Simulation summary

Task: estimate the LAK result for a neutral O interstitial in MgMo2Si2 (P4/mbm) (30-atom cell, from the pure elements) (remark: doubtful: it includes the strain energy of another functional's geometry).
Answer: formation energy -1.0 eV

Q: What does HSE06 give for neutral interstitial H in Ca₂NbN₃ (calcium niobium nitride) (Cmc2₁, orthorhombic) (36-atom supercell, referenced to the pure elements) (remark: doubtful: it includes the strain energy of another functional's geometry)?
A: The formation energy is 1.6 eV.

Task: estimate the MACE-MPA-0 (machine-learned potential) result for a neutral Fe-on-Ta antisite in TaFe (Pm-3m) (32-atom cell, Ta-rich).
Answer: formation energy 0.6 eV

Q: What does SevenNet-l3i5+D3(BJ) (machine-learned potential) give for the neutral O vacancy (next to 2 Ca and 4 Sr) in Sr₃CaO₄ (strontium calcium oxide) (Pm-3m, cubic) (32-atom supercell, referenced to the pure elements)?
A: The formation energy is 7.0 eV.

Task: estimate the PBEsol result for neutral antisite Ga on the P sublattice (site 1 of 2) in AsGa₄P₂Sb (Pm, monoclinic) (32-atom supercell, referenced to the pure elements).
Answer: formation energy 1.6 eV

Q: What does PBEsol give for neutral antisite Cu on the Al sublattice in Ti-Ir-Cu-Al compound TiIrCuAl (F-43m, cubic) (32-atom supercell, referenced to the pure elements)?
A: The formation energy is 1.5 eV.

Q: What does PBEsol+D3 give for the neutral P vacancy (site 2 of 2) in As₂Ga₅P₃ (Imm2, orthorhombic) (50-atom supercell, referenced to the pure elements) (remark: doubtful: it includes the strain energy of another functional's geometry)?
A: The formation energy is 3.5 eV.

Q: What does PBEsol give for the neutral W vacancy in W-Pt-Ni compound WPt₂Ni₂ (C2/m, monoclinic) (30-atom supercell, referenced to the pure elements)?
A: The formation energy is 3.3 eV.

Task: estimate the vdW-DF2 result for the neutral Zn vacancy (site 2 of 4) in Mg-La-Zn compound Mg₄LaZn₈ (C2/m, monoclinic) (26-atom supercell, referenced to the pure elements) (remark: doubtful: it includes the strain energy of another functional's geometry).
Answer: formation energy 0.2 eV

Q: What does r2SCAN give for the neutral Al vacancy (site 2 of 3) in Sr-Pt-Ag-Al compound Sr₂Pt₃AgAl₄ (P-4m2, tetragonal) (30-atom supercell, referenced to the pure elements)?
A: The formation energy is 2.0 eV.

Task: estimate the BEEF-vdW result for neutral antisite Te on the Cd sublattice (site 4 of 4) in Cd₄S₇TeZn₄ (Pm, monoclinic) (32-atom supercell, referenced to the pure elements) (remark: doubtful: it includes the strain energy of another functional's geometry).
Answer: formation energy 3.1 eV

Q: What does r2SCAN+SOC give for the neutral Pd vacancy in Hf-Pd compound HfPd₃ (Pm-3m, cubic) (supercell of 32 atoms, under hafnium-rich conditions)?
A: The formation energy is 1.3 eV.